Simulation summary

trigonal Hf2CoPdGe2 [P3m1, No. 156] | HSE06 | DOS within ~0.2 eV of EF 0.345 states/eV per atom
monoclinic KAgZn3O4 [Cm, No. 8] | MACE-MPA-0 (machine-learned potential) | minimum optical phonon frequency ω_min at the Γ point (imaginary modes negative) 39.90 cm-1
monoclinic CSi4 [C2/m, No. 12] | r2SCAN | DOS within ~0.2 eV of EF 0.060 states/eV per atom
hexagonal AlZr4InC2 [P-6m2, No. 187], on the lattice of MgZr4InC2 | HSEsol | DOS within ~0.2 eV of EF 0.223 states/eV per atom
BaSrC4 [P-1] | PBEsol | Voigt–Reuss–Hill shear modulus 11.83 GPa | Young's modulus E in the Hill approximation 32.65 GPa | highest Gamma-point phonon wavenumber of the calculated cell 1872 cm-1 | E_mix (ref. BaC2 and SrC2, both C2/c) 1.118 meV atom⁻¹ | VRH Poisson's ratio 0.380 | speed of sound (longitudinal, polycrystalline) 4.085 km/s
Cs3Ag2AuCl6 [C2/m] | HSE06 | enthalpy of formation -1.32 eV atom⁻¹
Hf3ZrC [Pm-3m] | MACE-MPA-0 (machine-learned potential) | minimum optical phonon frequency ω_min at the Γ point (imaginary modes negative) 68.65 cm-1
cubic Al4SbAs3 [P-43m, No. 215] | PBEsol | theoretical Vickers hardness (Hv, empirical model) 5.459 GPa | speed of sound (longitudinal, polycrystalline) 5.439 km/s | transverse sound velocity vt of the polycrystalline aggregate 3.054 km/s | Debye temperature derived from elastic moduli 349.2 K
AgHg2InTe4 [I-42m] | PET-OMat-S+D3(BJ) (machine-learned potential) | bulk modulus 41 GPa
tetragonal WCo3Al2 [P4/mmm, No. 123], -1.5% biaxial strain in the (001) plane | HSE06 (remark: without LO-TO splitting) | maximum zone-center phonon frequency (no LO-TO splitting) 434 cm-1
triclinic CsKSb2STe2Se [P1, No. 1] | HSE06 | highest Gamma-point phonon wavenumber of the calculated cell 354.2 cm-1 | E_mix (ref. K2Sb2STe2Se and Cs2Sb2STe2Se, both P1) -4.553 meV atom⁻¹
tetragonal GdTeSe2O [P4/nmm, No. 129], +2.4% shear strain between [100] and [001] | PBEsol (remark: without LO-TO splitting) | maximum zone-center phonon frequency (no LO-TO splitting) 442 cm-1
rhombohedral Al4NAs2P [R3m, No. 160] | GFN1-xTB (tight binding) | minimum optical phonon frequency ω_min at the Γ point (imaginary modes negative) 40.87 cm-1
BaAu2Sn [R-3m] | PBEsol | bulk modulus 52 GPa
trigonal BaSr2Bi2 [P-3m1, No. 164] | PBEsol+D3 (remark: doubtful: it relaxed to a cell whose proportions differ from the given one's by over 8%) | volume per atom 41.0 A^3/atom
tetragonal FrCs2TaO4 [I-42m, No. 121] | HISS (remark: without LO-TO splitting) | maximum zone-center phonon frequency (no LO-TO splitting) 866 cm-1